Calculated properties

At the r2SCAN+rVV10 level, the reaction Si-O + CH3OH → Si-OCH3 + H-O of one molecule with one Si-O bond in amorphous SiO2 network (saddle-point geometry for one typical bond, originally r(Si–O) = 1.62 Å, θ(Si–O–Si) = 142°, CN(attacked Si) = 4 O, CN(leaving O) = 2 Si) (remark: a learned potential made the glass) shows a Bader charge of the attacked Si of 3.25 e, a Bader charge of the leaving O of -1.53 e, a Bader charge of the molecule's O of -1.35 e and a Bader charge of the transferred H of 0.64 e. According to r2SCAN+rVV10, the reaction Si-O + NH3 → Si-NH2 + H-O of one molecule with one Si-O bond in amorphous SiOC (9 at.% C, no H, modeled as Si42C10O64) (at one 1.68 Å bond picked for a low transition state and for a low product, with the attacked Si bonded to 3 O and 1 C, and the leaving O to 2 Si at an angle of 125° to the bond, with the molecule beside it, before it reacts) (remark: the glass is a bond-switching model) has a Bader charge of the attacked Si of 3.13 e, a Bader charge of the leaving O of -1.62 e, a Bader charge of the molecule's N of -1.36 e and a Bader charge of the transferred H of 0.47 e.